{"formula": "ordered In₀.₈Al₀.₂P₀.₆Sb₀.₂As₀.₂", "sg": "Cc, no. 9", "case": "P1 configuration, 100% heteroatomic pairs", "xc": "vdW-DF2", "remark": "doubtful: it includes the strain energy of another functional's geometry", "energy of formation [eV per atom]": -0.21}